Simulation summary

Calculations on Li replacing Hf in monoclinic hafnium dioxide (P21/c, monoclinic) (net spin 2 μB at charge +1 and 1 μB at charge 0) with HISS (remark: the same atoms are lower as another defect; the host also self-traps holes; such values missed their lab check) yield a vertical photoionisation energy for hole release from charge state +1 of 2.86 eV.